Within N12, Zr3GeSi (Cmmm) is found to have a volume of 18 Å³/atom.
Within r2SCAN meta-GGA, Hg2Sn4TeSSe4 (Cmmm) is found to have a volume of 26 Å³/atom.
Sr2Ag2Zn (C2/m) was studied in HISS, where its volume equals 28 Å³/atom.
Within DFT (PBEsol), trigonal BaFeTeO6 (P312) (remark: doubtful) is found to have a volume of 14 Å³/atom.